RPBE//r²SCAN+rVV10 run on fluorinated α-Al2O3(0001), with 15.3 F per nm², reaction Al* + 3 F* + 2 N2H4(g) → Al vacancy + AlF3(N2H4)2(g) at a top Al atom (originally bonded to 3 O and 3 F), 1.37 nm² cell (remark: not checked against measurements) finished: net reaction energy per atom removed = 0.33 eV
HSE06-D3(BJ)//r²SCAN+rVV10 run on GaF₃(01-12) surface at its five-coordinated site, reaction Ga* + 3 F* + SiBr4(g) → Ga vacancy + GaF2Br(g) + SiFBr3(g) at a top Ga atom (originally bonded to 5 F), 2.01 nm² surface cell (remark: r2SCAN+rVV10 missed its lab check on which materials etch) finished: net reaction energy per atom removed = 3.19 eV